Within RPBE, an ordered alloy with Os on 1 of 16 Ru sites in Ru [P63/mmc] (neutral Ru15Os cell of symmetry P-6m2, in tension along [0001], other stresses relaxed) (remark: not checked against measurements; earlier instabilities weren't tested; the pure host has one before its peak; too small to tell from the k-mesh's error) is found to have a solute-induced relative change in the host's ideal strength in tension of -1.3 %.

An ordered alloy with O substituting for 1 of 8 N atoms in aluminum nitride [No. 186] (wurtzite structure, neutral Al8N7O cell of symmetry P1, in tension along [0001], other stresses relaxed) was studied in PBEsol (remark: not checked against measurements; may be of another magnetic state; the cell distorts with no load, and only one orientation of that was followed; a metastable form, as the cell has a lower one with no load; earlier instabilities weren't tested), where its solute-induced relative change in the host's ideal strength in tension equals -32.0 %.